[r2SCAN+rVV10] reconstructed SrO-terminated tetragonal SrTiO3(001) after hydroxylation, with bridging OH on two Sr and lattice OH, carrying 5.0 adsorbed HF per nm², 1.21 nm² slab cell (remark: a rebuilt layer, which a real surface needn't reach): mean Bader charge before the modification (surface Sr bonded to 1 F of the added atoms) = 1.63 e, mean Bader charge after the modification (surface Sr bonded to 1 F of the added atoms) = 1.66 e, mean length of the intact back bonds to O before the modification (surface Sr bonded to 1 F of the added atoms) = 2.601 Å, mean length of the intact back bonds to O after the modification (surface Sr bonded to 1 F of the added atoms) = 2.666 Å